First-principles data

InAl4Sb5 (space group I-4), carriers: electrons; PBEsol, with HSE06's band energies; electron mobility μ_e along the most favorable axis, from full electron–phonon matrix elements 380 cm² V⁻¹ s⁻¹; electron mobility along the c axis of a tetragonal, trigonal or hexagonal crystal 380 cm² V⁻¹ s⁻¹; weighted electron mobility μ(m*_DOS/m_e)^(3/2) 460 cm² V⁻¹ s⁻¹; electron momentum relaxation time 58 fs; magnitude of the Seebeck coefficient at an electron concentration of 10¹⁸ cm⁻³ in that model 480 uV/K; HSE06 electron DOS effective mass 1.20 m₀
KNaAl2Te4 (space group P4/mcc), carriers: electrons, per-atom: 0.1; r²SCAN; superconducting critical temperature T_c with 0.1 added electrons per atom in r2SCAN 15.2 K; r2SCAN superconducting transition temperature from anisotropic theory with 0.1 added electrons per atom 15.3 K; r2SCAN λ_ep at 0.1 e⁻/atom doping 2.19; ω_log (r2SCAN, electron doping of 0.1 e/atom) 7.1 meV
Ag2HgGeTe3S (space group Cm); r2SCAN+rVV10; heat of formation -0.12 eV atom⁻¹
spinel LiTi2O4; r2SCAN, for the best-conducting or the mean polarisation; lowest plasmon excitation energy (polarization-averaged or polarized along the best-conducting direction) 1.56 eV
Co4Ni4Pt (space group I4/mmm); r²SCAN; shear modulus G 102 GPa; Young modulus 265 GPa
lanthanum heptatantalate (space group P-6c2), without spin polarization; r²SCAN; calculated energy band gap 3.68 eV
NdHf3S6 (space group Cmcm); r2SCAN+rVV10; absolute reflectance anisotropy between polarizations at 633 nm 21 points; avg. imaginary dielectric constant from band-to-band transitions (800–2500 nm) 4.0; average C_abs/V of a small sphere in water (λ = 700–1350 nm) 19.7 μm² per μm³; average C_abs/V of a small sphere in water (λ = 400–700 nm) 13.1 μm² per μm³
TlGdTi2O6 (space group Cmc21); r²SCAN (remark: without LO-TO splitting); highest-frequency Γ mode without LO–TO splitting 812 1/cm
BaPb14Ti16SnO48 (space group P4mm); r²SCAN; shear modulus G 43 GPa; Young modulus 108 GPa
Cu3GeTa2NbO11 (space group C2221); r2SCAN+U; ρ_calc 7.37 g/cm³; energy above the convex hull of competing phases 34 meV atom⁻¹
C4H11NBr2 (space group Pnma); r2SCAN+rVV10; shear modulus G 7 GPa; Young modulus 17 GPa
CsGd2CuS4 (space group Cmcm); Boltzmann equation in r2SCAN+rVV10 (remark: without scattering by spins); κ_ph anisotropy ratio (max/min, 300 K, r2SCAN-BTE) 1.68; smallest principal value of the lattice thermal conductivity tensor at 300 K from the Boltzmann transport equation with r²SCAN 2.82 W/(m·K); r²SCAN+rVV10 κ_l,avg at T = 300 K 3.5 W/(m·K)
Mn2GeAs3 (space group Imm2); r²SCAN; ρ_calc 4.83 g/cm³; energy above the convex hull of competing phases 144 meV atom⁻¹; cohesive energy of the solid 3.33 eV atom⁻¹; DOS at the Fermi level 0.26 per eV per atom
LaNb4O6 (space group P4/mmm); r²SCAN; shear modulus G 115 GPa; Young modulus 293 GPa
CaAlGeN3 (space group Cc); HSE06; calculated direct gap E_g^dir 4.68 eV; calculated band gap with SOC 4.68 eV
Sn3SeS2 (space group Pnma); r2SCAN+rVV10; energy above the convex hull of competing phases 4 meV atom⁻¹